| Compound | System | Method | Remark | Ge 3d5/2 XPS peak position on a Fermi-referenced binding-energy scale calibrated with one measured line [eV] |
|---|---|---|---|---|
| bare Cu(111) | Ge atom (in Ge2H5; bonded to 2 H and Ge, and to 3 Cu of the surface) of reacted Ge2H6 (split into Ge2H5 (on Cu) and H (on Cu)), coverage 1.14 per nm² | PBEsol ΔSCF on r²SCAN+rVV10 geometries | its lab check passed, but had no case like this; a 3p hole stands in for the 3d one; other products may be lower | 29.39 |